- Ni₇O₈ (P4/mmm): r2SCAN+U density 6.29 g/cm^3, DOS at the Fermi level 0.14 per eV per atom
- YFe(BO₃)₂ (R3̄): GGA-PBE density 4.10 g/cm^3, cohesive energy 6.46 eV atom⁻¹
- NH3S2O2 (Cm): r2SCAN+D4 density 2.01 g/cm^3, energy relative to competing phases 120 meV per atom
- Na₃TaO₄ (sodium orthotantalate) (P2/c): r²SCAN density 5.42 g/cm^3, energy relative to competing phases 5 meV per atom, cohesive energy 5.33 eV atom⁻¹
- Ca₂RuO₄ (dicalcium ruthenate) (Pbca): r²SCAN density 4.56 g/cm^3, energy relative to competing phases 21 meV per atom, cohesive energy 5.50 eV atom⁻¹
- Y₃Fe₂O₃(BO₃)₃ (R3): r2SCAN+U density 4.30 g/cm^3, energy relative to competing phases 100 meV per atom
- Cs₂MnBr₅ (P4/mmm): r2SCAN+U density 3.84 g/cm^3, energy relative to competing phases 27 meV per atom
- CsTl4I5 (P4/mmm): r2SCAN+rVV10 density 6.84 g/cm^3, energy relative to competing phases 17 meV per atom, cohesive energy 2.67 eV atom⁻¹
- Eu₅As₂Te (I4/mcm): GGA-PBE density 7.19 g/cm^3, energy relative to competing phases 16 meV per atom, cohesive energy 3.42 eV atom⁻¹, DOS at the Fermi level 0.70 per eV per atom
- Ba₃In₂O₅Cl₂ (I4/mmm): r2SCAN+rVV10 density 5.88 g/cm^3, cohesive energy 5.00 eV atom⁻¹
- Sc₂Te₃ (scandium sesquitelluride) (R3̄m): r2SCAN+rVV10 density 5.24 g/cm^3, cohesive energy 4.57 eV atom⁻¹ [lab value: Sc2Te3 (phase not stated): density = 5.29 g/cm³, cohesive energy = 4.38 eV per atom (heats of formation)]
- Ba2NiTaO6 (Fm-3m): r²SCAN density 7.84 g/cm^3, energy relative to competing phases 74 meV per atom, cohesive energy 6.08 eV atom⁻¹, DOS at the Fermi level 0.14 per eV per atom
- Si₇Sb (I4̄2m): GGA-PBE density 3.02 g/cm^3, energy relative to competing phases 133 meV per atom, cohesive energy 4.19 eV atom⁻¹, DOS at the Fermi level 0.32 per eV per atom
- NaNi3O6 (C2/m): r2SCAN+rVV10 density 4.36 g/cm^3, energy relative to competing phases -8 meV per atom, cohesive energy 4.50 eV atom⁻¹
- TlAgS (P2₁/m): r2SCAN+rVV10 density 7.81 g/cm^3, energy relative to competing phases 37 meV per atom, cohesive energy 3.11 eV atom⁻¹
- Li5CoCl8 (Immm): r2SCAN+U density 2.36 g/cm^3, energy relative to competing phases 43 meV per atom
- Sr12(O2)13 (P-1): r²SCAN density 4.37 g/cm^3
- Y₂Ni₉Be₈ (R3̄m): r²SCAN density 6.10 g/cm^3, cohesive energy 4.55 eV atom⁻¹, DOS at the Fermi level 0.404 per eV per atom
- Rb₂Au₃ (R3̄m): r²SCAN density 7.09 g/cm^3, cohesive energy 2.61 eV atom⁻¹, DOS at the Fermi level 0.289 per eV per atom
- MnH2 (P-3m1): r2SCAN+rVV10 density 3.80 g/cm^3, cohesive energy 2.70 eV atom⁻¹, DOS at the Fermi level 0.179 per eV per atom
- CoScN₂ (R3̄m): r²SCAN density 5.95 g/cm^3, energy relative to competing phases 92 meV per atom, cohesive energy 5.58 eV atom⁻¹
- Rb2CO3 (Cmcm): r²SCAN density 1.98 g/cm^3, cohesive energy 4.71 eV atom⁻¹ [lab value: Rb2CO3 (P21/c): density = 3.47 g/cm³]
- inverse perovskite Ca₃TlN: r²SCAN density 4.73 g/cm^3, cohesive energy 3.39 eV atom⁻¹, DOS at the Fermi level 0.55 per eV per atom
- Mg₄MnO₅ (I4/m): r2SCAN+U density 3.98 g/cm^3, energy relative to competing phases 18 meV per atom
- Cs₂PdTe₂ (Immm): r²SCAN density 5.34 g/cm^3, energy relative to competing phases -17 meV per atom, cohesive energy 2.98 eV atom⁻¹
- Ca₂VO₄ (Cmce): r2SCAN+U density 3.90 g/cm^3, energy relative to competing phases 10 meV per atom
- PrBeB (P6₃/mmc): GGA-PBE density 5.61 g/cm^3, DOS at the Fermi level 0.90 per eV per atom
- In4SbAs3 (I-42m): r²SCAN density 5.56 g/cm^3, energy relative to competing phases 16 meV per atom, cohesive energy 2.93 eV atom⁻¹
- ScMgAlC₂ (P3m1): r²SCAN density 3.11 g/cm^3, cohesive energy 5.20 eV atom⁻¹
- ThPa₈Co₆ (R3̄): r²SCAN density 13.88 g/cm^3, energy relative to competing phases 52 meV per atom, cohesive energy 5.82 eV atom⁻¹, DOS at the Fermi level 1.07 per eV per atom
- ScSnSe₂Br (Pnma): GGA-PBE density 4.48 g/cm^3, energy relative to competing phases 11 meV per atom, cohesive energy 3.99 eV atom⁻¹
- UAuSi (P-6m2): GGA-PBE density 12.39 g/cm^3, energy relative to competing phases 101 meV per atom, cohesive energy 4.87 eV atom⁻¹, DOS at the Fermi level 1.90 per eV per atom